Calculated properties

MACE-MPA-0 (machine-learned potential) gives orthorhombic NiSi$_2$P$_3$ [Imm2] (+3% [100] uniaxial strain) an atomic volume of 17.4 Å³ per atom.